{"formula": "C11H10Cl2N4OZn", "sg": "Fdd2", "xc": "r2SCAN and r2SCAN+rVV10", "largest Pockels coefficient [pm/V]": 3.87, "largest n3r [pm/V]": 17.6, "largest n3r over the permittivity along the field [pm/V]": 4.52}